Within r2SCAN, Ga9Ir3Y2 [Cmcm] is found to have a mean Bader basin volume (Y) of 15.0 Å³, a mean Bader basin volume (Ir) of 22.6 Å³ and a mean Bader basin volume (Ga) of 14.8 Å³.